Calculated properties

Formula & Case & Theory & Remark & Result \\
\hline
vapor-phase conversion of WCl₅ and SiCl₃ into WCl₄ and SiCl₄ by an abstraction mechanism & - & ωB97M-V//ωB97X-D3(BJ) & this method missed its lab check on transition metals' reaction enthalpies; strong spin-orbit coupling is left out & reaction enthalpy at 298 K -218.1 kJ/mol; Gibbs energy of reaction at 100 °C and 1 bar -212.2 kJ/mol; Gibbs energy of reaction at 200 °C and 1 bar -210.2 kJ/mol; Gibbs energy of reaction at 300 °C and 1 bar -208.0 kJ/mol; Gibbs energy of reaction at 400 °C and 1 bar -205.8 kJ/mol \\
clean, dimerized Si₀.₅Ge₀.₅(100) with p(2x2) dimer buckling & C atom (bonded to 2 O and C) of intact adsorbed acetic acid, 0.82 nm⁻² coverage & r²SCAN ΔSCF on r²SCAN+rVV10 geometries & one random arrangement of the alloy; less sure, as electrons probably drifted into a level that the hole pulls down & core-level C 1s binding energy (from the vacuum level of the adsorbate-free surface, calibrated to one measured line) 293.50 eV \\
reaction Rh(acac)(CO)2* → Rh(acac)(CO)* + CO* on Rh(111) precovered with 3.8 NH per nm² & 1.57 nm² cell, acac: acetylacetonate & rev-vdW-DF2 & - & Rh-C distance in the transition state (breaking bond) 2.88 Å; magnitude of the transition state's imaginary frequency (rigid slab) 167 cm-1; net Bader charge on the adsorbate in the transition state -0.47 e; zero-point correction to the forward barrier -0.03 eV \\
α-quartz SiO₂ & complex formed by Mg replacing Si and an O vacancy, charge 0, atom: Mg with 3 O at 1.82 to 1.84 Å, part of the defect & r²SCAN ΔSCF & such values missed their lab check, which had only other elements; an unsure alignment; the frozen core may make Mg's shifts 10 to 20% too large & core-level Mg 2p binding-energy shift (relative to Mg on Si's site at charge -2) 2.94 eV; initial-state part of the Mg 2p shift (relative to Mg on Si's site at charge -2) 2.77 eV \\